otherwise clean Si(001)-2×1, calculated in a cell of four dimers, reaction Cl* + H* → HCl(g) (recombinative desorption) at the two atoms of one dimer (Si-Cl and Si-H), 1.18 nm² cell | RPBE//r²SCAN+rVV10 (remark: r2SCAN+rVV10 missed its lab check on barriers; no saddle was found) | forward reaction barrier, E_a,fwd: 2.32 eV
Si0.5Ge0.5(100)-(2×1), with one H on each dimer atom, etch step (*GeH)(*Si)2SiF + HF(g) + H2O(g) → (*GeH)(*Si)SiF2 + *SiH + H2O(g) (HF breaking the Si-Si back bond, with H2O as the proton's relay), at the Si that starts bonded to F at 1.62, Si at 2.35, Si at 2.36 and Ge at 2.46 Å, whose 2.36 Å bond breaks, 1.22 nm² cell | RPBE//r²SCAN+rVV10 (remark: r2SCAN+rVV10 missed its lab check on barriers; one random arrangement of the alloy) | activation energy E_a with respect to the adsorbed reactant state: 1.52 eV | TS energy relative to isolated reactants: 1.21 eV | reverse barrier height measured from the adsorbed product state: 1.58 eV
a-SiO2 slab with 4.1 surface OH per nm², reaction O-H* + MoOCl4 → O-MoOCl3* + HCl at a full inhibitor layer of bis(dimethylamino)dimethylsilane (bound by SiMe2(NMe2)2 + H* → SiC4H12N* + C2H7N; 2.1 per nm²), less one molecule per cell,, 1.45 nm² cell | optB88-vdW//r²SCAN+rVV10 (remark: not checked against measurements; one patch of a glass that a learned potential made; the adsorbed precursor is ionized, so this holds only at about one per cell; the reference layer relaxed to a lower form; the slab has a lower form) | reaction barrier from the adsorbed state: 1.07 eV
hydrogen-terminated Si(001)-2×1 surface with one phosphorus atom just beneath the reaction site, reaction SiCl2(g) + H* → SiHCl2* (insertion in a surface bond) at a surface Si atom, 2.36 nm² cell | r²SCAN+rVV10 (remark: not checked against measurements; a barrierless path may exist; its electronic state is in doubt; other bonds change too) | barrier height with respect to the start of the path: 0.55 eV | E_TS relative to separated reactants: -0.53 eV | ΔE‡_rev: 1.47 eV